Computed values

Li4CdN2 (R-3m) / PET-OMat-S (machine-learned potential) / polycrystalline shear modulus in the Voigt-Reuss-Hill approximation 42.65 GPa / aggregate Young's modulus Y (VRH) 104.2 GPa / elastic constant C11 116.8 GPa / elastic constant C12 24.75 GPa / elastic constant C13 22.23 GPa / elastic constant C33 206.0 GPa
Rb2NiBr5 (I4mm) / r2SCAN / polycrystalline shear modulus in the Voigt-Reuss-Hill approximation 5.60 GPa / aggregate Young's modulus Y (VRH) 14.74 GPa / elastic constant C11 20.24 GPa / elastic constant C12 9.28 GPa / elastic constant C13 10.96 GPa / elastic constant C33 16.69 GPa
Ba4SeSH4 (Cmmm) / PBEsol / polycrystalline shear modulus in the Voigt-Reuss-Hill approximation 18.00 GPa / aggregate Young's modulus Y (VRH) 46.83 GPa / highest Γ-point phonon frequency of the simulation cell 883.7 cm-1 / mixing enthalpy with respect to I4/mmm Ba2SeH2 and I4/mmm Ba2SH2 3.753 meV atom⁻¹ / Voigt-Reuss-Hill Poisson ratio ν_VRH 0.301 / longitudinal sound velocity v_l (polycrystalline) 3.589 km/s
AgBiS (Pnma) / PET-OMat-S (machine-learned potential) / polycrystalline shear modulus in the Voigt-Reuss-Hill approximation 6.64 GPa / aggregate Young's modulus Y (VRH) 18.66 GPa / Voigt-Reuss-Hill Poisson ratio ν_VRH 0.406 / longitudinal sound velocity v_l (polycrystalline) 2.507 km/s / aggregate shear-wave velocity V_S 0.999 km/s / θ_D from elastic constants 109.6 K